First-principles data

Task: estimate the r2SCAN result for Rb2CdGe (Cmcm).
Answer: effective mass of electrons 0.54 m_e

Q: What does rev-vdW-DF2 give for Ba2TeSeS2 (Pm) (remark: doubtful: the gap is so narrow that the bands may be inverted)?
A: The effective mass of electrons is 0.49 m_e.

Q: What does LDA give for H3PO4 (Cm) (at 4 GPa)?
A: The effective mass of electrons is 0.47 m_e.

Task: estimate the LAK result for LiCa<sub>2</sub>AgCl<sub>6</sub> (R3) (at 2 GPa).
Answer: effective mass of electrons 0.51 m_e